DFT results

Formula & Theory & Closest Ag contact distance at the base of the step [Å] & Bader partial charge at the base of the step [e] & Absolute value of the Hirshfeld magnetic moment at the step's foot [μB] \\
\hline
single magnesium adatom at an A-type step, with its square microfacet, on Ag(111) & r²SCAN+rVV10 & 2.73 & 1.26 & 0.00 \\